DFT results

At the hybrid DFT (HSE06) level, a Mn atom occupying a Ti lattice site in anatase titanium(IV) oxide (charge -1, spin 2, about D2d symmetry, nucleus: Ti with 6 O at 1.92 to 2.02 Å, 3.02 Å from the atom with the most spin, mean of 4 alike) (remark: hardly checked against measurements for such a metal) shows an isotropic HFCC of titanium-47 of -0.73 MHz and an A_dip(⁴⁷Ti) (A∥ = A_iso + 2A_dip) of -0.20 MHz.